aqueous conversion of [Zr(HPO4)(OH)(H2O)4]⁺ (pentagonal bipyramidal, singlet, ligand bound by 2 phosphoryl O, protonated at phosphoryl O) to [Zr(H2PO4)(OH)2(H2O)3]⁺ (octahedral, singlet, ligand bound by 1 phosphoryl O, protonated at phosphoryl O ×2), balanced by liquid water; ligand, in any protonation state: phosphate by r2SCAN-D4/SMD//B3LYP-D4 with no outer waters (remark: not checked against measurements) -> ΔG°(25 °C) 11.2 kJ/mol